crystal, symmetry, case, functional, remark, "change in the relaxed work of separation per C atom (its segregation energy from the crystal to the new surface, negative if it embrittles) [eV]", relative change in the relaxed work of separation (from the pure crystal's) [%], relaxed work of separation (both faces together) [J/m²]
silicon (Si), #227, "cleavage fracture on a (111) plane decorated with C_Si substitutional defects, C coverage 1.95 atoms nm⁻² or 1 per 4 primitive 1×1 cells, no net cell charge, cleavage through a 2.36 Å interlayer gap", r2SCAN+rVV10 on r2SCAN geometries, "not checked against measurements; may be of another magnetic state; may depend on the slab's thickness; less certain, as the guest may lift the face's reconstruction", -0.47, -4.5, 3.15